Computed values

[rev-vdW-DF2] LiScAgAl (F-43m) (remark: without LO-TO splitting): highest optical phonon frequency at Γ = 367 cm⁻¹
[GFN1-xTB (tight binding)] Ir7V (Fm-3m, #225) (remark: without LO-TO splitting): highest optical phonon frequency at Γ = 156 cm⁻¹
[optPBE-vdW] Pd3Ca2Si (R-3m, #166) (remark: without LO-TO splitting): highest optical phonon frequency at Γ = 260 cm⁻¹
[PET-OMAD-S (machine-learned potential)] half-Heusler CoTiAs (remark: without LO-TO splitting): highest optical phonon frequency at Γ = 280 cm⁻¹